First-principles data

the reaction cyclo[CCH2CH2CHCCHCH2CH]* → cyclo[CCCH2CH2CCHCH2CH]* + H* on Ir(111)
functional: harmonic transition-state theory on rev-vdW-DF2
remark: this method missed its lab check on barriers
log10(k_1/s⁻¹), forward step, T = 200 °C: 10.6
log10(k_1/s⁻¹), forward step, T = 300 °C: 11.1
log10(k_1/s⁻¹), forward step, T = 400 °C: 11.4
log10 of the reverse rate constant in s⁻¹ at 300 °C, per site at unit coverages: 7.5

reaction CHCHC(C(C)(CH))CHCHC* → CHCHCCHCHC* + CHCC* on Ru(10-11)
functional: harmonic transition-state theory on rev-vdW-DF2
remark: this method missed its lab check on barriers
log10(k_1/s⁻¹), forward step, T = 200 °C: 3.4
log10(k_1/s⁻¹), forward step, T = 300 °C: 5.2
log10(k_1/s⁻¹), forward step, T = 400 °C: 6.5
log10 of the reverse rate constant in s⁻¹ at 300 °C, per site at unit coverages: -1.5

the reaction CH2C(N)NH* → CH2C(N)N* + H* on Ni/Si-terminated NiSi(111)
functional: harmonic transition-state theory on r²SCAN+rVV10//rev-vdW-DF2
remark: the same calculation in rev-vdW-DF2 missed its lab check on barriers; the surface itself rearranges
log10(k_1/s⁻¹), forward step, T = 200 °C: 0.0
log10(k_1/s⁻¹), forward step, T = 300 °C: 2.3
log10(k_1/s⁻¹), forward step, T = 400 °C: 4.0
log10 of the reverse rate constant in s⁻¹ at 300 °C, per site at unit coverages: 0.7

the reaction Rh(MeCp)* + O* → Rh* + cyclo[C(CH3)(O)CHCHCHCH]* on Rh(111)
functional: harmonic transition-state theory on RPBE//rev-vdW-DF2
remark: the saddle is only one stage's, and another may be higher; a much lower path may exist; DFT didn't follow the whole path
log10 of the forward rate constant in s⁻¹ at 200 °C, per site at unit coverages: -14.9
log10 of the forward rate constant in s⁻¹ at 300 °C, per site at unit coverages: -10.1
log10 of the forward rate constant in s⁻¹ at 400 °C, per site at unit coverages: -6.8
log10 of the reverse rate constant in s⁻¹ at 300 °C, per site at unit coverages: 5.7